| formula | symmetry | case | theory | remark | result |
|---|---|---|---|---|---|
| silicon-rich a-SiN:H ([H] = 13 at.%, cell composition Si52N56H16) | - | reaction Si-N + NH3 → Si-NH2 + H-N of one molecule with one Si-N bond, one 1.78 Å Si–N linkage selected for low TS energy, attack at the Si center bearing 3 N and 1 Si, leaving N bridging 3 Si at 103° and 113° to the linkage | rev-vdW-DF2 on r2SCAN+rVV10 geometries | barely checked against measurements; the glass is a bond-switching model; probably about 0.2 eV too low, to judge by coupled cluster on molecules | transition-state energy (relative to the free gas and the empty glass) 0.14 eV; activation barrier (from the molecule's lowest state beside the bond) 1.01 eV |
| adsorbed NbI5 on Si-terminated NbSi2(10-12) | - | - | RPBE//rev-vdW-DF2 | the same calculation in rev-vdW-DF2 missed its lab check; some starts fell apart, so it may be short-lived | adsorption energy (negative if bound) -1.53 eV; formation energy (against Nb(s), HI(g) and H2(g)) -4.59 eV |
| non-polar orthorhombic (Pbcn) HfO2 with Al on 6.25% of the cation sites, Ce on 3.12% of the cation sites and compensating vacancies on 1.56% of the O sites | - | stress-free, one quasi-random Hf29Al2CeO63 cell | r2SCAN+rVV10 | - | effective coordination number of Al 5.3; mean bond length of Al 1.915 Å; effective coordination number of Hf 5.8; mean bond length of Hf 2.079 Å; effective coordination number of Ce 5.8; mean bond length of Ce 2.229 Å |
| a-InGaZnO (In:Ga:Zn = 1:3:2) | - | In atom (bonded to 6 O; 2.86 Å from the defect) at interstitial H (charge +1; as a hydroxyl; nearest metals Ga at 2.4 Å, Zn at 2.6 Å, In at 2.6 Å, Ga at 2.7 Å and Zn at 2.9 Å) | DFT-r2SCAN | such values missed their lab check, which had only other elements; a learned potential made the glass | quadrupole coupling C_Q of ¹¹⁵In 317 MHz; field-gradient asymmetry η 0.52 |
| gas-phase reaction RuF3Cl⁻ → RuF2Cl⁻ + F | - | - | ωB97M-V//ωB97X-D3(BJ) | not checked against measurements | dissociation energy at 0 K 4.46 eV |
| RhSi(011) surface reaction cyclo[CH(SiI3)CHCHCHCH]* → cyclo[CH(SiI2)CHCHCHCH]* + I* (MnP-type phase, silicon termination, unit cell with b < a < c) | - | - | optB88-vdW//rev-vdW-DF2 | the same calculation in rev-vdW-DF2 missed its lab check; the barrier may be too low, as DFT didn't follow the whole path | activation barrier from the adsorbed reactant 0.63 eV; energy of the transition state relative to the gas-phase reactant -1.33 eV |
| C54-titanium disilicide | - | Ag–vacancy defect pair (Ag_Ti–V_Ti), lowest-energy structure on the migration pathway | DFT-r2SCAN | a rival form or path lies close; not checked against measurements | lowest principal value of the elastic dipole (positive if it expands the crystal) -5.3 eV; middle principal value of the elastic dipole (positive if it expands the crystal) 2.0 eV; highest principal value of the elastic dipole (positive if it expands the crystal) 5.3 eV |
| an isolated pair of neutral Rh and Re atoms | - | lowest electronic state found, relative to the separate atoms | scalar-relativistic PBE0 | not checked against measurements | interaction energy (0.4 Å apart) 7619.4 eV; interaction energy (0.45 Å apart) 5277.8 eV; interaction energy (0.5 Å apart) 3725.3 eV; interaction energy (0.6 Å apart) 2002.4 eV; interaction energy (0.7 Å apart) 1143.8 eV; interaction energy (0.8 Å apart) 664.6 eV |
| polar dissociation of an isolated SiCl2Br2 molecule to SiCl2Br⁺ and Br⁻ by electron impact | - | - | CCSD(T)//ωB97X-D3(BJ) | not checked against measurements | thermochemical threshold energy at 0 K 8.33 eV |
| monoclinic HfO2 | P21/c | C on O's site, charge +3, spin 1/2, on the O site with 3 Hf at a mean 2.08 Å, about C1 symmetry, nucleus: O with 4 Hf at 2.07 to 2.30 Å, 4.16 Å from the atom with the most spin | DFT-HSE06 | - | isotropic ¹⁷O hyperfine coupling a -6.13 MHz; axial ¹⁷O hyperfine coupling b (A∥ = a + 2b) -2.07 MHz; quadrupole coupling eQVzz/h of ¹⁷O 0.80 MHz; field-gradient asymmetry η 0.57; net spin on the atom (in its Voronoi cell) 0.013 electrons; net s spin on the atom (in its PAW sphere) 0.001 electrons |
| amorphous InGaZnO4 | - | O atom (bonded to 1 In and 3 Ga; to 1 In and 2 Ga without the defect; 2.83 Å from the defect) at interstitial H (charge -1; as a hydroxyl; nearest metals Ga at 2.5 Å, In at 2.7 Å, In at 2.9 Å, In at 2.9 Å and Zn at 3.0 Å) | HSE06 on r2SCAN geometries | such values missed their lab check; a learned potential made the glass; it may ionize in a larger cell; metals trap two of the electrons, and in HSE06 such forms are almost never as stable as charge +1; includes a lasting rearrangement of the glass | quadrupole coupling C_Q of ¹⁷O -3.20 MHz |
| tetragonal-phase (P4mm) BaTiO3(001) with RuO2-terminated SrRuO3(001) top and bottom contacts shorted together | - | 13-cation-layer film, BaO termination, SrRuO3 (cubic perovskite) strained to the film lattice, abrupt monodomain model | HSE06 band edges on the r2SCAN+rVV10 line-up | this method missed its lab check; sensitive to spin | electron barrier (interface that the polarization points away from) 1.37 eV; electron barrier (interface that the polarization points toward) 0.82 eV; hole barrier (interface that the polarization points away from) 1.94 eV; hole barrier (interface that the polarization points toward) 2.48 eV |
| cubic nickel | Fm-3m, #225 | vacancy-trapped helium, ferromagnetic, vacancies in equilibrium, under 1 bar of He, if no compound forms | r2SCAN on rescaled RPBE geometries | not checked against measurements; this functional tends to overestimate metals' moments | log10 of the solubility in He atoms per host atom (100 °C) -53.5; log10 of the solubility in He atoms per host atom (400 °C) -32.3; log10 of the solubility in He atoms per host atom (800 °C) -22.5 |
| hydrogenated amorphous silicon carbonitride (a-SiCN:H, 39 at.% H, Si36N22C28H54 cell) | - | reaction Si-C + NH3 → Si-NH2 + H-C of one molecule with one Si-C bond, attack on Si bonded to 1 N and 3 C, cleaving one typical 1.9 Å bond to C that carries 1 H and 3 Si, at 104°, 110° and 121° to that bond | PBE0-D3(BJ) on r2SCAN+rVV10 geometries | the glass is a bond-switching model | computed gap of the cell at Γ (before the molecule comes) 5.46 eV; computed gap of the cell at Γ (with the molecule beside it, before it reacts) 5.44 eV; computed gap of the cell at Γ (at the transition state) 5.30 eV; computed gap of the cell at Γ (in the product) 5.17 eV |
| N,N'-diisopropylacetamidine adsorbed on hydroxylated α-Al2O3(0001), with 15.3 bridging OH per nm² | - | coverage 0.73 per nm², intact | HSE06-D3//r2SCAN+rVV10 | not checked against measurements | adsorption energy (negative if bound) -0.97 eV |
| otherwise H-covered 4H-SiC(0001) | - | reaction Al(CH3)3(g) → Al(CH3)2* + CH3* (dissociative adsorption) at two neighbouring top atoms (bare Si and bare Si), 0.98 nm² cell | rev-vdW-DF2//r2SCAN+rVV10 | not checked against measurements; its electronic state is in doubt | adsorption energy before reaction (negative if bound) -0.46 eV; reaction energy (from the separated reactants to the product) -3.29 eV |
| amorphous In-Ga oxide (In:Ga = 1:2) | - | O atom (bonded to 1 In and 3 Ga at 1.91 to 2.36 Å), defect-free, quenched sample 1 | r2SCAN with semicore states | such values missed their lab check; a learned potential made the glass | quadrupole coupling C_Q of ¹⁷O 4.83 MHz |
| antiparallel bilayer PtS2 with AbC AcB stacking | - | biaxially strained by -2%, stacking written from the bottom layer up, anion sites capitalized | r2SCAN+rVV10 | not checked against measurements | computed band gap 1.43 eV |
| pristine IrO2(110) surface | - | etch step CHF3(g) → CHF (on 1 O) + 2 F (each on 1 Ir) (CHF3 breaking its C-F bond), simulation cell with a 1.20 nm² cross-section parallel to the surface | transition-state theory on rev-vdW-DF2//r2SCAN+rVV10 | not checked against measurements; a lower path may exist; a structure isn't fully relaxed | log10 of the rate of crossing the barrier in s⁻¹ (from the gas at 1 Torr, per free site, 25 °C) -8.2; log10 of the rate of crossing the barrier in s⁻¹ (from the gas at 1 Torr, per free site, 250 °C) -3.9; log10 of the rate of crossing the barrier in s⁻¹ (from the gas at 1 Torr, per free site, 600 °C) -1.4; log10 of the rate constant of crossing the barrier in s⁻¹ (from the adsorbed state, 25 °C) -5.7; log10 of the rate constant of crossing the barrier in s⁻¹ (from the adsorbed state, 250 °C) 2.4; log10 of the rate constant of crossing the barrier in s⁻¹ (from the adsorbed state, 600 °C) 6.8 |
| α-cristobalite SiO2(101) with 4.9 single silanols per nm² | - | reaction O-Sn(NMe2)3* + H → O-Sn(NMe2)2* + HNMe2 (ligand's removal by a hydrogen atom; following O-H* + Sn(NMe2)4 → O-Sn(NMe2)3* + HNMe2; the grafted Sn is bonded to one O of the surface), 1.63 nm² cell | HSE06-D3(BJ)//r2SCAN+rVV10 with a ωB97M-V cluster correction | not checked against measurements; the surface has already gained unpaired spins | adsorption energy before reaction (negative if bound) -0.81 eV |
| Ge-doped polar orthorhombic ZrO2 (Pca2₁) with Ge on 6.25% of cation sites | - | (001) film, -3% biaxial strain, Zr30Ge2O64 SQS cell, homogeneous polarization switching via Pbcm with O crossing the cation planes | r2SCAN+rVV10 | this method missed its lab check; real films switch at far lower fields | intrinsic coercive field from the path's steepest slope (forward) 10.8 MV/cm; intrinsic coercive field from the path's steepest slope (backward) 10.8 MV/cm |
| gas-phase reaction ZnMe2 + NH3 → ZnMe(NH2) + CH4 | - | - | transition-state theory on ωB97M-V//PBE0-D3(BJ) | not checked against measurements; the barrier from the reactants' complex may be much higher | log10 of the rate per molecule in s⁻¹ under 100 Pa of the co-reactant (200 °C) -9.2; log10 of the rate per molecule in s⁻¹ under 100 Pa of the co-reactant (300 °C) -6.9; log10 of the rate per molecule in s⁻¹ under 100 Pa of the co-reactant (400 °C) -5.3 |
| the reaction AlI* + H* → Al* + HI* on Al/Ni-terminated NiAl(110) | - | - | r2SCAN+rVV10//rev-vdW-DF2 | the same calculation in rev-vdW-DF2 missed its lab check; only an estimate, as no saddle converged | activation barrier from the separately adsorbed reactants 2.59 eV |
| F-43m InP containing 7.3×10²⁰ cm⁻³ of Se_P defects (3.7% of P sites) | - | periodic doping, neutral charge state, lattice vectors held at pristine r2SCAN+rVV10 values, SOC off | DFT-r2SCAN | not checked against measurements; the sampled k-points may miss some valleys | Fermi level above the conduction band edge (undoped host with as many electrons in jellium) 0.945 eV |